compound; symmetry; system; functional; result
B₃PAs₂; Imm2, #44; +2.4% biaxial strain in the (100) plane, other dimensions held; r2SCAN; lowest Γ-point phonon frequency excluding acoustic modes (imaginary reported as negative) 188.9 cm^-1
ZrSiC2; P3m1; +1.6% biaxial strain in the (0001) plane; r2SCAN; "lowest Γ-point phonon frequency excluding acoustic modes (imaginary reported as negative) 16.92 cm^-1; mean electronic dielectric constant ε∞ 12.43; long-wavelength refractive index n∞ averaged over polarisation directions 3.525"